First-principles data

| crystal | space group | theory | ΔH_f [eV atom⁻¹] |
|---|---|---|---|
| Zr2Ti2Fe2As3 | Imm2 | GGA-PBEsol | -0.84 |
| intermetallic Y₃Hg₂Al₇ | R-3m | vdW-DF2 | -0.28 |
| magnesium mercury zinc sulfide (Mg₂Hg₃Zn₂S₇) | R3m | GGA-PBEsol | -0.68 |
| VMo₂Si₃C₆ | P3m1 | r²SCAN | -0.02 |